Calculated properties

r2SCAN run on Al substituting for Ge in plane 5 (site 3, 1 Ge and 3 Si neighbors) at the a-Ti0.50(Si,Ge)0.50/Si0.5Ge0.5 interface, sample 4 finished: ΔV (doped − undoped) = -1.16 Å3, energy change remaining after removal of the dopant = 0.0016 eV, abs(ΔV) remaining after removal of the dopant = 1.1 Å3
a tunnelling model on r²SCAN (VASP, relaxed) run on B-doped a-Ti0.50(Si,Ge)0.50/Si0.5Ge0.5 contact sample 14 (dopant on Si site 1, plane 4, coordination: 2 Ge + 2 Si) finished: log₁₀(ρ_c in Ω·cm²) = -9.41
r²SCAN (VASP, relaxed) run on P_Si at the a-Ti0.33(Si,Ge)0.67/Si0.5Ge0.5 contact (sample 4, plane 1, site 3, neighbors: 2 Ti, 2 Ge, 2 Si) finished: energy of segregation from the bulk = -0.521 eV, electron barrier height shift = -0.0449 eV, ΔV (doped − undoped) = -2.30 Å3
HSE06 (VASP, on relaxed structures, arrangements: 3) run on silicon migration across the C–O–Si²⁺ bridge (no. 7, carbon in place of another Si²⁺, Si–O–Si = 138°) in model A of the (001) silicon/SiO2 interface strained by -10.0% finished: formation energy referenced to the atom in crystalline Si = 1.40 eV, E_final − E_initial for the jump = 2.61 eV
kinetic Monte Carlo on the mean of r²SCAN and BEEF-vdW run on surface oxygen on a monolayer Pd film on Ru(0001) after 1000 × 10⁻⁶ Torr·s of O2 at 550 K finished: coverage of adsorbed oxygen = 0.00 ML
a tunnelling model on HSE06 + spin-orbit coupling run on a-Co0.50Si0.50/Si interface model 2 with P_Si in plane 4 (site 1, 4 Si in the first shell) finished: log₁₀(ρ_c in Ω·cm²) = -9.39
r²SCAN (our DFT code, four layers) run on oxygen on the (111) face of platinum finished: ΔE_ads(O, θ = 1/4 ML) = -1.22 eV, ΔE_ads(O, 1/4 → 1/2 ML) = -0.682 eV, adsorption energy of oxygen on increasing the coverage from 1/2 to 1 ML = 0.524 eV, work-function change Δφ at 1/4 monolayer = 0.088 eV, perpendicular O vibrational frequency at 1/4 ML = 471 cm⁻¹
r²SCAN (our DFT code, on a learned potential's structure) run on second structure of the Σ13(510) grain boundary in Mo finished: grain boundary specific resistivity = 0.7263 fΩ m²
OrbMol (a learned potential, on PBE0 structures) run on the insertion of CClBr into H3Si-SiCl3 finished: insertion TS energy relative to isolated reactants = 1.60 kJ/mol, energy of reaction = -333.67 kJ/mol, singlet–triplet splitting of the attacking species = 76.16 kJ/mol
the mean of r²SCAN and BEEF-vdW run on O_ads on Cu(111) covered with one monolayer of Co finished: ΔE_ads(O, θ = 1/4 ML) = -2.97 eV, ΔE_ads(O, 1/4 → 1/2 ML) = -2.03 eV, adsorption energy of oxygen on increasing the coverage from 1/2 to 1 ML = -1.64 eV, work-function change Δφ at 1/4 monolayer = 0.18 eV, perpendicular O vibrational frequency at 1/4 ML = 463 cm⁻¹, energy of surface–subsurface layer interchange in the presence of chemisorbed O = 0.57 eV/atom
r²SCAN (our DFT code, relaxing) run on Ir Σ13(320) GB with Cl substituted for Ir at the open site finished: segregation energy per point defect = -3.28 eV, volume expansion per unit boundary area = 1.21 Å
PET-MAD (a learned potential, unrelaxed) run on Ga dopant occupying Si site 9 in the film of an a-Ti0.50(Si,Ge)0.50-on-Si0.5Ge0.5 contact (coordination 3 Ti + 3 Ge + 1 Si, sample 7) finished: energy of segregation from the bulk = 0.00497 eV
PET-MAD (a learned potential) run on Si diffusion step via Si(0)–Si(3+)–O at the Si(001)–SiO2 interface with roughness (entry 1, with Si–Si distance 2.35 Å and Si–O–Si angle 115°) finished: formation energy referenced to the atom in crystalline Si = 3.28 eV, E_final − E_initial for the jump = 0.494 eV
PET-MAD (a learned potential) run on Rh Σ11(113) grain boundary with C at interstitial site 1 finished: segregation energy per point defect = 0.005 eV, grain boundary energy = 0.434 J/m2, volume expansion per unit boundary area = 0.523 Å
PET-MAD (a learned potential) run on (10-13) grain boundary in Ru, second form, with S for its roomy atom and C for its tight atom finished: segregation energy per point defect = -0.108 eV, grain boundary energy = 0.761 J/m2, volume expansion per unit boundary area = 1.17 Å
r2SCAN run on Sb substituting for Ge in plane 4 (site 3, 1 Ge and 3 Si neighbors) at the a-Ti0.50(Si,Ge)0.50/Si0.5Ge0.5 interface, sample 2 finished: ΔV (doped − undoped) = 8.63 Å3, energy change remaining after removal of the dopant = 0.00065 eV, abs(ΔV) remaining after removal of the dopant = 0.10 Å3
PET-MAD (a learned potential) run on Si hopping along Si²⁺-O-Ge(for Si³⁺) at a Si(001)/SiO2 interface, model A (across 18: Si-O-Si 144°) at +0.7% strain finished: E_final − E_initial for the jump = -0.649 eV, migration barrier = 0.365 eV
r2SCAN run on Σ11(332) GB in Mo with interstitial C at site 3 and substitutional C and O at the expanded and compressed sites, respectively finished: segregation energy per point defect = -0.798 eV, grain boundary energy = 0.296 J/m2, volume expansion per unit boundary area = 1.49 Å, grain boundary specific resistivity = 1.663 fΩ m²
PET-MAD (a learned potential) run on (11-21) grain boundary in Ru with a vacancy at the tight site in a 2-fold supercell finished: segregation energy per point defect = 0.0342 eV, grain boundary energy = 1.56 J/m2, volume expansion per unit boundary area = 0.277 Å
PET-MAD (a learned potential) run on a Σ13(320) grain boundary in Cu with S in hole 1 and S in hole 3 finished: segregation energy per point defect = -0.764 eV, volume expansion per unit boundary area = 1.66 Å
r²SCAN (VASP, relaxed, spin orbit: False) run on a-Ti0.50Si0.50/Si interface model 5 with In_Si in plane 3 (site 2, 4 Si in the first shell) finished: energy of segregation from the bulk = -1.15 eV, electron barrier height shift = 0.267 eV, ΔV (doped − undoped) = 6.62 Å3
PET-MAD (a learned potential) run on Ge hopping along Si⁰-Si²⁺-O at a Si(001)/SiO2 interface, model A (entry 3: Si-Si 2.40 Å, Si-O-Si 126°) at +1.0% strain finished: E_final − E_initial for the jump = -0.0603 eV, migration barrier = 1.00 eV
PET-MAD (a learned potential) run on Ru (10-14) grain boundary with interstitial S at site 2 and substitutional O at the loose site finished: segregation energy per point defect = -1.11 eV, grain boundary energy = 0.264 J/m2, volume expansion per unit boundary area = 1.02 Å
kinetic Monte Carlo on PET-MAD (a learned potential) run on oxygen on a monolayer of Rh on Ir(111), after 1000 L of O2 at 400 K finished: coverage of adsorbed oxygen = 0.75 ML
HSE06 run on interfacial O hopping in -1.5%-strained Si(111)/SiO2 (model E, charge state +1, path Si⁰-Si¹⁺-O, entry 21: r(Si-Si) = 2.38 Å, θ(Si-O-Si) = 127°) finished: E_f (relative to the atom in c-Si and the same-charge host) = -0.909 eV, E_final − E_initial for the jump = 5.22 eV, migration barrier = 5.22 eV
r²SCAN (VASP, relaxed) run on As_Ge substitutional defect with 4 Ti, 1 Ge and 1 Si neighbours in the a-Ti0.62(Si,Ge)0.38 contact layer on Si0.5Ge0.5 (site 2 of sample 2) finished: energy of segregation from the bulk = -1.34 eV, electron barrier height shift = -0.0665 eV, ΔV (doped − undoped) = -0.588 Å3
r2SCAN run on Ru (20-23) grain boundary with O segregated to interstitial sites 1 and 3 finished: segregation energy per point defect = -1.66 eV, volume expansion per unit boundary area = 0.844 Å
PET-MAD (a learned potential) run on surface oxygen on a monolayer Pd film on Au(111) after 3 × 10⁻⁶ Torr·s of O2 at 350 K finished: ΔE_ads for the last O atoms to adsorb = -1.42 eV, average oxygen chemisorption energy = -2.11 eV
r2SCAN run on selenium replacing silicon at site 2 (surrounded by 2 Ti and 3 Si) in atomic plane 1 of sample 13 of an amorphous Ti0.50Si0.50 contact on silicon finished: ΔV (doped − undoped) = 11.2 Å3, energy change remaining after removal of the dopant = -0.00037 eV, abs(ΔV) remaining after removal of the dopant = 0.32 Å3
a tunnelling model on r²SCAN (VASP, relaxed) run on Ga for Si in plane 3 (site 1, with 4 Si as neighbours) at a contact of amorphous Ti0.50Si0.50 on Si, sample 1 finished: log₁₀(ρ_c in Ω·cm²) = -8.91
r2SCAN run on Cu Σ11(113) grain boundary with O at interstitial site 1 finished: segregation energy per point defect = -0.632 eV, grain boundary energy = -0.6 J/m2, volume expansion per unit boundary area = 0.600 Å
r²SCAN (CP2K, on a learned potential's structure) run on Ru (10-13) grain boundary (structure 2) with substitutional S at both the loose site and the tight site finished: grain boundary specific resistivity = 0.712 fΩ m²